Computed values

According to HSE, an interstitial hydrogen atom in w-AlN (charge 0, spin 1/2, about C3v symmetry, nucleus: Al with 4 N at 1.89 to 1.90 Å, 2.45 Å from the atom with the most spin, mean of 3 alike) (remark: this charge is never the stable one; the isotropic part lacks core polarization) has a smallest-magnitude principal value of the ²⁷Al hyperfine tensor of 3.42 MHz, a ²⁷Al principal hyperfine constant Aii (middle in magnitude) of 3.51 MHz and an aluminum-27 A-tensor principal value with the largest magnitude of 6.54 MHz. According to RPBE ΔSCF on r2SCAN+rVV10 geometries, a surface Ru atom (bonded to 6 Al and 4 Ru, and to C of the adsorbate; 0.1 Å above the adsorbate-free surface's top heavy atom; one of 2 alike) beside reacted Mo(CO)6 (split into C5MoO5 (on Al and Ru) and CO (on Al and Ru)) on RuAl(110) (clean surface) (adsorbed at a surface density of 1.00 × 10¹⁴ per cm²) (remark: its lab check passed, but had no case like this; its calibration, in a metal, may not carry over; other products may be lower) has an EB(Ru 3d5/2) (EF = 0, calibrated to one experimental line) of 278.74 eV. At the r2SCAN+rVV10 level, an In_4 cluster adsorbed on the α-cristobalite SiO2(101) surface at a coverage of 4.9 single silanols/nm² (lowest-energy flat-lying configuration) (remark: the flat form isn't level) shows a r_min(In-In) within the cluster of 2.93 angstrom, a shortest distance to a surface O atom of 2.83 angstrom, an overall charge state of the cluster from Bader charge analysis of 0.25 e, a ms of the cluster (Hirshfeld, net) of 0.0 μ_B and a cluster–substrate binding energy excluding the relaxation of the detached cluster (positive = bound) of 0.93 eV. At the HSE level, tungsten on the gallium site in zinc-blende GaP (F-43m, cubic) (lowest formation energy configuration for each q) (remark: not checked against measurements) shows a (+1/0) charge transition level above the VBM at -1.5% hydrostatic volume change of 1.048 eV, a (+1/0) charge transition level above the VBM at +1.5% hydrostatic volume change of 1.084 eV, a thermodynamic transition level +1/0 above the valence band edge for -2% biaxial strain on (001), in the most stable defect orientation of 0.922 eV, a thermodynamic transition level +1/0 above the valence band edge for +2% biaxial strain on (001), in the most stable defect orientation of 0.928 eV, a (+1/0) charge transition level above the VBM at -1% strain under uniaxial stress along [110], most favorable defect orientation of 0.991 eV and a (+1/0) charge transition level above the VBM at +1% strain under uniaxial stress along [110], most favorable defect orientation of 1.034 eV.